DFT results

* Br4CuPd (space group C2/m): r2SCAN+rVV10 electron mass 8° off the [101] direction 3.8 m₀, electron effective mass along [010] 5.8 m₀
* K2CeAcSe4 (space group P2/m): r2SCAN+rVV10 electron effective mass along [010] 10 m₀, electron effective mass along the a axis 32 m₀
* C17H21NO (space group P-1): r2SCAN+rVV10 electron effective mass me* at 2° from a 1.3 m₀, electron effective mass at 6° from the b axis 3.6 m₀
* F3NiO (space group P-1): r2SCAN+U+rVV10 effective electron mass m*e (∥ [101]) 3.3 m₀